## CoCu (R-3m)
vdW-DF-C09 results
remark: doubtful: it includes the strain energy of another functional's geometry
enthalpy of formation: 0.15 eV/atom

## SiCO4 (P63mc)
LDA results
remark: doubtful: it includes the strain energy of another functional's geometry
enthalpy of formation: -2.00 eV/atom

## LaAlO3 (P21/m)
PW91 results
remark: doubtful: it includes the strain energy of another functional's geometry
enthalpy of formation: -3.34 eV/atom
experiment: La2Al2O6 (R-3c): formation enthalpy = -3588 kJ/mol (298 K)

## trigonal AlGa2PAs2 (No. 156)
AM05 results
remark: doubtful: it includes the strain energy of another functional's geometry
enthalpy of formation: -0.38 eV/atom

## trigonal ordered TiS1.5Se0.5 (No. 156)
optB88-vdW results
remark: doubtful: it includes the strain energy of another functional's geometry
enthalpy of formation: -1.47 eV/atom

## cubic intermetallic Co2AgSn (No. 225)
PET-OMat-S (machine-learned potential) results
remark: not the ground state
enthalpy of formation: 0.20 eV/atom

## tetragonal ordered Mg0.5Cd0.25Zn0.25O (No. 123)
PBEsol results
enthalpy of formation: -1.89 eV/atom

## trigonal Mg6S5Se (No. 156)
MACE-MPA-0 (machine-learned potential) results
enthalpy of formation: -1.39 eV/atom

## rhombohedral scandium lanthanum oxide ScLaO3 (No. 155)
PBEsol results
enthalpy of formation: -3.47 eV/atom

## Ni3In3Sn2 (Pm)
PBEsol results
enthalpy of formation: -0.08 eV/atom

## monoclinic tantalum niobium oxide TaNbO5 (No. 11)
r2SCAN+rVV10 results
remark: doubtful: it includes the strain energy of another functional's geometry
enthalpy of formation: -3.04 eV/atom

## Sn3SiGe4 (P3m1)
r2SCAN results
enthalpy of formation: 0.08 eV/atom

## SnCdTe2 (R-3m)
r2SCAN results
remark: doubtful: it includes the strain energy of another functional's geometry
enthalpy of formation: -0.32 eV/atom

## MgCoSn2H6 (Amm2)
MACE-MPA-0 (machine-learned potential) results
remark: doubtful: it relaxed to a cell whose proportions differ from the given one's by over 8%
enthalpy of formation: 0.15 eV/atom

## monoclinic calcium bismuth niobium sulfide Ca4BiNbS8 (No. 12)
r2SCAN+SOC results
remark: doubtful: it includes the strain energy of another functional's geometry
enthalpy of formation: -1.47 eV/atom

## Y3MnRh5 (R-3)
PBE results
enthalpy of formation: -0.58 eV/atom

## rhombohedral germanium monosulfide (GeS) (No. 160)
LAK results
remark: doubtful: it includes the strain energy of another functional's geometry
enthalpy of formation: -0.13 eV/atom
experiment: GeS (orthorhombic, Pnma): formation enthalpy = -69 kJ/mol

## monoclinic TaAsO (No. 14)
PBE results
enthalpy of formation: -1.24 eV/atom

## monoclinic SnGeSiN4 (No. 8)
PBE results
remark: doubtful: it includes the strain energy of another functional's geometry
enthalpy of formation: -0.01 eV/atom

## tetragonal ordered Sn0.5Ge0.25Si0.25O2 (No. 82)
AM05 results
remark: doubtful: it includes the strain energy of another functional's geometry
enthalpy of formation: -1.86 eV/atom

## hexagonal tungsten rhenium telluride WReTe4 (No. 187)
rev-vdW-DF2 results
enthalpy of formation: 0.09 eV/atom

## tetragonal titanium aluminum antimonide TiAlSb2 (No. 115)
BLYP results
remark: doubtful: it includes the strain energy of another functional's geometry
enthalpy of formation: -0.13 eV/atom

## hexagonal hafnium vanadium nitride HfVN2 (No. 187)
PBE results
enthalpy of formation: -1.22 eV/atom

## monoclinic intermetallic CoPtNi2 (No. 12)
r2SCAN results
remark: doubtful: it includes the strain energy of another functional's geometry
enthalpy of formation: -0.05 eV/atom